Simulation summary

1. trigonal AsS2 (space group P-3m1): HSE06+D3(BJ) (remark: doubtful: it includes the strain energy of another functional's geometry) ΔE (vs. P21 phase) 184.1 meV/atom
2. monoclinic MnIrO4 (space group C2/m): MACE-MPA-0 (machine-learned potential) (remark: doubtful: it includes the strain energy of another functional's geometry) ΔE (vs. P21 phase) 11.90 meV/atom
3. AsOF (space group Pnma): vdW-DF3-opt2 ΔE (vs. P21 phase) 20.17 meV/atom